DFT results

When HCOOH adsorbed on Mo(110) precovered with 1.1 PhMe per nm² (lateral cell area: 1.75 nm²) is calculated with RPBE//rev-vdW-DF2 (remark: the same calculation in rev-vdW-DF2 missed its lab check on clean surfaces; the clean surface's cell may differ in width), the adsorption energy relative to that on the clean surface (positive = destabilized) is 0.05 eV.